{"compound": "BaSrCa2Te4", "space_group": "P2/m", "method": "r2SCAN+rVV10", "bulk elastic modulus [GPa]": 38}
{"compound": "NbW2", "space_group": "Fmmm", "method": "r2SCAN", "bulk elastic modulus [GPa]": 267}
{"compound": "Ca2Rh3PtGe4", "space_group": "P-4m2", "method": "r2SCAN", "bulk elastic modulus [GPa]": 128}
{"compound": "BaZnS2", "space_group": "Pnma", "method": "r2SCAN+rVV10", "bulk elastic modulus [GPa]": 56}
{"compound": "Mg3Rh2PtIn3", "space_group": "P-62m", "method": "r2SCAN", "bulk elastic modulus [GPa]": 105}
{"compound": "Ca3MgTe4", "space_group": "P4/mmm", "method": "r2SCAN+rVV10", "bulk elastic modulus [GPa]": 43}
{"compound": "Fe2Pt2Cu3", "space_group": "C2/m", "method": "r2SCAN", "bulk elastic modulus [GPa]": 187}
{"compound": "Lu(OH)2Cl", "space_group": "P21/m", "method": "r2SCAN+rVV10", "bulk elastic modulus [GPa]": 65}
{"compound": "GaBi", "space_group": "Fmmm", "method": "r2SCAN+rVV10", "bulk elastic modulus [GPa]": 54}
{"compound": "V6AuSi", "space_group": "Pm-3", "method": "r2SCAN", "bulk elastic modulus [GPa]": 205}
{"compound": "LaMgZnGa2", "space_group": "I-4m2", "method": "r2SCAN", "bulk elastic modulus [GPa]": 68}
{"compound": "CaIr3Si2", "space_group": "Imma", "method": "r2SCAN", "bulk elastic modulus [GPa]": 195}